DFT results

1. cubic Y₂O₃ (space group Ia3̄, cubic), Vac_Y–Hf_Y pair, charge -2, on the Y site with 6 O at 2.28 Å and the Y site with 6 O at 2.25 to 2.33 Å: r2SCAN meta-GGA (remark: such values missed their lab check, which had only other elements) average change in yttrium 3d binding energy from its perfect-crystal value for 2 atoms 3.0 Å from the defect center (initial-state approximation) -0.57 eV, initial-state Y 3d core-level shift ΔEB with respect to the perfect crystal for the atom at 3.3 Å from the defect centre -0.40 eV, average change in yttrium 3d binding energy from its perfect-crystal value for 2 atoms 4.6 Å from the defect center (initial-state approximation) -0.81 eV, initial-state Y 3d core-level shift ΔEB with respect to the perfect crystal for the atom at 5.2 Å from the defect centre -0.80 eV